First-principles data

hybrid DFT (HSE06) gives a Lu_W center in alpha-tungsten(VI) oxide in P4/ncc (1-in-8 replacement) (remark: doubtful: the moment doesn't fit the electron count, so bands are partly filled on this k-mesh) a calculated max. energy gap near EF of 0.841 eV, a calculated gap between the highest occupied and lowest unoccupied levels of 0.000 eV, a M_tot per cell of 1.5 μ_B and a largest single-site spin moment (m_max) of 1.215 μ_B. In experiments on WO3 (P21/c), the band gap is 2.8 eV (n-type).
DFT (PBEsol) predicts that a neutral Cs vacancy in Cs2NaYCl6 in Fm-3m (30-atom cell) (remark: doubtful) has a M_tot per cell of 0.342 μ_B and a largest single-site spin moment (m_max) of 0.034 μ_B.
DFT (PBEsol) gives an Al_Fe center (site 1 of 2) in Cs7Fe4F15 in P21/c (1-in-8 replacement) a M_tot per cell of 27 μ_B and a largest single-site spin moment (m_max) of 3.429 μ_B.
vdW-DF-C09 predicts that a sheet of GaAlSe3 in C2/m (layer number N = 1) has an IP of 6.21 eV.
DFT (r2SCAN) gives BaPbZr2O6 in Fm-3m a CBM effective mass of 0.39 mₑ.
PBEsol+DMFT predicts that MoCrP4 in Cm has a largest long-lived d-shell local moment in the paramagnetic state of 0.195 μ_B, a largest equal-time local magnetic moment of any d shell of 1.869 μ_B and a quasiparticle mass renormalization of 1.149.
vdW-DF3-opt1 gives a (110) slab of strontium pyrotantalate in C2/m (t_film = 5.6 Å) an IP of 6.53 eV.
DFT (LDA) gives the (10-10) surface of VAl5 in P6322 (12.6 Å film) a near-Fermi-level density of states (DOS, window half-width ≈ 0.2 eV) of 0.510 states/eV per atom, a spin polarisation near the Fermi level of -6.88 % and a largest single-site spin moment (m_max) of 2.638 μ_B.
hybrid DFT (HSE06) gives a (10-10) film of Mg3Sc3Pd2Au (ca. 12 Å thick, in the ordered crystal's own setting, outermost Mg sites occupied by In) a work function φ of 3.73 eV.
DFT (PBEsol) predicts that a (10-10) slab of Rb2LiCrI6 in P-3m1 (t_film = 6.8 Å) has a largest single-site spin moment (m_max) of 3.034 μ_B.
MACE-MPA-0 (machine-learned potential) predicts that Co3PdNi6 in P21/m has a B0 of 209 GPa.
DFT (r2SCAN) predicts that an In_Si center (site 1 of 3) in Y2FePt3Si4 in C222 (1-in-12 replacement) has a lattice constant a of 5.755 angstrom, a unit-cell parameter b of 5.755 angstrom, a unit cell dimension c of 10.16 angstrom, an average distance from the dopant site to its 4 nearest neighbors of 2.619 angstrom and a relative change in mean atomic volume of 1.903 %.
DFT (PBEsol) predicts that a (10-10) film of TaAu5 (~13 Å slab cut parallel to the {11-20} planes of the hexagonal parent structure) has a near-Fermi-level density of states (DOS, window half-width ≈ 0.2 eV) of 0.587 states/eV per atom.
DFT (PBEsol) predicts that V5Al4 in I4/mmm has a lowest ω_opt(Γ) (< 0 if imaginary) of 149.5 cm^-1.
r²SCAN+D3(BJ) predicts that substitutional vanadium on the Hf site (site 1 of 2) in ordered Hf0.75Zr0.25O2 in C2/m (1-in-12 replacement) has a M_tot per cell of 1 μ_B and a largest single-site spin moment (m_max) of 0.880 μ_B.
DFT (r2SCAN) gives a (110) slab of Ca5AuZn4 in P4/mmm (t_film = 5.1 Å) a γ_surf of 0.65 J m⁻².
MACE-MPA-0 (machine-learned potential) gives a Re_Bi center in Bi2Ge3O9 in P63/m (1-in-4 replacement) a substitution energy E_sub of 3.35 eV.
r²SCAN+D3(BJ) predicts that a Cd_Y center (site 1 of 2) in cubic yttria in Ia-3 (1-in-16 replacement) has a substitution energy E_sub of 8.62 eV.
hybrid DFT (HSE06) gives a Mo_Fe center in full-Heusler Co2FeAl (1-in-8 replacement) a near-Fermi-level density of states (DOS, window half-width ≈ 0.4 eV) of 0.295 states/eV per atom, a spin polarisation near the Fermi level of 2.02 %, a M_tot per cell of 38.01 μ_B and a largest single-site spin moment (m_max) of 3.217 μ_B.
DFT (LDA) gives a (100) slab of trinickel silicide in I4/mmm (t_film = 5.2 Å) (remark: doubtful: it includes the strain energy of another functional's geometry) a γ_surf of 2.88 J m⁻².
hybrid DFT (HSE06) gives a (010) slab of ordered BaSe0.5Te0.5 in Pmmn (t_film = 16.9 Å) an IP of 4.65 eV.
SCAN+rVV10 predicts that a neutral V_Hf center (site 1 of 4) in ordered Hf0.8Zr0.2S0.2Se1.8 in P3m1 (45-atom host supercell) (remark: doubtful: the moment doesn't fit the electron count, so bands are partly filled on this k-mesh) has a M_tot per cell of 2.997 μ_B and a largest single-site spin moment (m_max) of 0.332 μ_B.
PET-OMat-S (machine-learned potential) predicts that Ca2RuCuZn6 in C2/m has a volume of 20.5 Å³ per atom.
HSE12 predicts that a (11-20) slab of La2PtAl in R3m (t_film = 13.6 Å) has a calculated band-gap energy of 0.00 eV.